gaseous Hf(NCO)4
functional: PBE0-D3(BJ)
dipole moment: 0.00 D
HOMO energy, E_HOMO: -9.08 eV
calculated E_LUMO − E_HOMO: 6.93 eV
E_ZPE: 139.8 kJ/mol
S°_298: 506 J/(mol K)
ω of the strongest IR band (harmonic): 2337 cm⁻¹

hydroxyl-covered (0001) face of alpha-Al2O3 with 15.3 bridged OH groups/nm², band of the O-H stretch of hydrogen-bonded OH bonded to two Al and Hf (2 modes per cell) at the reacting site after the step O-H* + HfCl4 → O-HfCl3* + HCl, simulation cell of 1.4 nm²
functional: PBEsol
remark: such values missed their lab check in r2SCAN+rVV10; the product may have lower forms
ω_harm (intensity-weighted mean): 3170 cm⁻¹

gas-phase ion-pair dissociation e⁻ + ZnCl2 → ZnCl⁺ + Cl⁻ + e⁻
functional: B2GP-PLYP-D3(BJ)//ωB97X-D3(BJ)
remark: not checked against measurements
thermochemical onset at 0 K: 9.72 eV

gas-phase reaction MoO(NEtMe)4 → MoO(NEtMe)3 + NEtMe
functional: ωB97M-V//PBE0-D3(BJ)
remark: not checked against measurements
reaction enthalpy for bond cleavage at 298 K: 130.9 kJ/mol
G(products) − G(reactants) at 298 K and 1 bar: 60 kJ/mol
G(products) − G(reactants) at 500 K and 1 bar: 13 kJ/mol
G(products) − G(reactants) at 700 K and 1 bar: -32 kJ/mol